monoclinic HfO2 (space group P21/c), carbon–hydrogen defect pair (C_O–H_i), on O bonded to 3 Hf at 2.08 Å on average, magnetization 0 μB per cell at charge +3 and 1 μB per cell at charge +2, not the lowest-energy form at charge +2; DD-r2SCAN (remark: it has rearranged away from the named sites; one charge is never the lowest (negative U); the carrier changes its orbital on the way; from an extrapolated curve; such barriers missed their lab check, and real ones can be far lower); electron capture barrier E_b (classical, CCD, initial charge state q = +3) 0.04 eV